[r²SCAN] tetragonal Bi₂Li₂O₂SSe (No. 99): conduction-band effective mass = 0.28 m₀
[r²SCAN] RbK4AuP2 (R-3m): conduction-band effective mass = 0.29 m₀
[GGA-PBEsol] monoclinic ordered Cs₁.₅K₀.₅AgAs (No. 6) (remark: doubtful): conduction-band effective mass = 0.40 m₀
[MGGAC] cubic PRhTe (No. 198): conduction-band effective mass = 1.57 m₀
[HSE] orthorhombic ordered HfSn₀.₅Ge₀.₅O₄ (No. 35): conduction-band effective mass = 0.45 m₀
[GGA-PBEsol] orthorhombic B₂Ga₃P₅ (No. 44) (remark: doubtful: the gap is so narrow that the bands may be inverted): conduction-band effective mass = 0.32 m₀
[GGA-PBEsol] Rb2CdBr4 (I4/mmm): conduction-band effective mass = 0.42 m₀
[GGA-PBEsol] RbLiCdS2 (P3m1): conduction-band effective mass = 0.21 m₀
[MS-B86bl] orthorhombic I₂O₄Pb₃Se (No. 38): conduction-band effective mass = 0.57 m₀
[r²SCAN] tetragonal BrCaCl₂SbSr₂ (No. 123): conduction-band effective mass = 0.42 m₀
[r²SCAN] triclinic AlGaSe₃TeZn (No. 1): conduction-band effective mass = 0.19 m₀
[HISS] tetragonal AgCuMgSe₄Si (No. 82): conduction-band effective mass = 0.19 m₀